At the DFT-LDA level, Ba1 Ge2 O6 Sr1 [Fm-3m, cubic] (remark: doubtful: it includes the strain energy of another functional's geometry) shows a formation enthalpy of -2.5 eV/atom.
At the SOGGA level, As1 Ca1 Cd1 P1 Sr1 [Cmc21, orthorhombic] shows a formation enthalpy of -0.9 eV/atom.
At the HSE06+D3(BJ) level, Bi2 S3 Sb2 Te3 [R-3m, rhombohedral] shows a formation enthalpy of -0.3 eV/atom.
According to MS-PBEl, BaBiAsO6 [P312] has a formation enthalpy of -1.5 eV/atom.
According to SOGGA11, SrHfCu4Al2 [P-6m2] has a formation enthalpy of -0.2 eV/atom.
According to r²SCAN, Al1 B2 In1 N4 [Pmm2, orthorhombic] has a formation enthalpy of -0.6 eV/atom.
At the GGA-PBEsol level, Ag3 Al1 Sr2 [Cm, monoclinic] shows a formation enthalpy of -0.3 eV/atom.
At the optB88-vdW level, TiNbMoAl5 [P4/mmm] (remark: doubtful: it includes the strain energy of another functional's geometry) shows a formation enthalpy of -0.3 eV/atom.
At the HSE level, Al1 Nb1 W10 [P-1, triclinic] shows a formation enthalpy of 0.0 eV/atom.
At the N12 level, In2 Rh3 Sc2 [R-3m, rhombohedral] shows a formation enthalpy of -0.7 eV/atom.
According to r²SCAN, Hf5 S6 Ti1 [P-62m, hexagonal] has a formation enthalpy of -1.7 eV/atom.
According to GGA-PBEsol, As2 Au1 Ba2 In1 [P-6m2, hexagonal] has a formation enthalpy of -0.8 eV/atom.